First-principles data

According to r²SCAN+D4, the calcium antimonide CaSb (#194) has an energy of formation of -1.10 eV per atom. At the r²SCAN+D4 level, Lu₄O₃S₅ (#8) shows an energy of formation of -2.39 eV per atom. According to LDA, NiIn6Bi2 (P-62m) (remark: doubtful: it includes the strain energy of another functional's geometry) has an energy of formation of 0.02 eV per atom. At the WC level, Sr2LaTaO6 (C2/m) shows an energy of formation of -3.29 eV per atom. At the BEEF-vdW level, the niobium molybdenum selenide Nb₂Mo₃Se₁₀ (#8) (remark: doubtful: it includes the strain energy of another functional's geometry) shows an energy of formation of -0.70 eV per atom. According to SOGGA, FeCoNi₁₀ intermetallic (#12) (remark: doubtful: it includes the strain energy of another functional's geometry) has an energy of formation of -0.02 eV per atom. At the r2SCAN level, FeRuCo₄Ga₈ intermetallic (#123) (remark: doubtful) shows an energy of formation of -0.19 eV per atom. At the PET-OMat-S (machine-learned potential) level, Ti₄VFe₅ intermetallic (#123) shows an energy of formation of -0.36 eV per atom. According to PBEsol, InGaF6 (R-3) has an energy of formation of -2.57 eV per atom. At the PBEsol level, Mo3CoNi2Si3 (Imm2) shows an energy of formation of -0.02 eV per atom. According to optB86b-vdW, LaAu₄ intermetallic (#139) (remark: doubtful: it includes the strain energy of another functional's geometry) has an energy of formation of -0.59 eV per atom. At the MS0 level, ordered TiAuAl₀.₅Ga₁.₅ (#69) (remark: doubtful: it includes the strain energy of another functional's geometry) shows an energy of formation of -0.56 eV per atom. According to optPBE-vdW, CaAu₂GaAl intermetallic (#129) (remark: doubtful: it includes the strain energy of another functional's geometry) has an energy of formation of -0.63 eV per atom. At the PBEsol level, the indium gallium aluminum arsenide In₃Ga₂AlAs₆ (#5) shows an energy of formation of -0.26 eV per atom. According to PBEsol, InGaNAs (Cm) has an energy of formation of 0.03 eV per atom. According to SCAN+rVV10, Lu₄Co₂Sn₅ intermetallic (#12) (remark: doubtful: it includes the strain energy of another functional's geometry) has an energy of formation of -0.56 eV per atom.